At the LDA level, the zinc silicon nitride(11-20) surface (P3m1, trigonal) (d_slab = 4.6 Å) shows an ionization energy of 5.9 eV.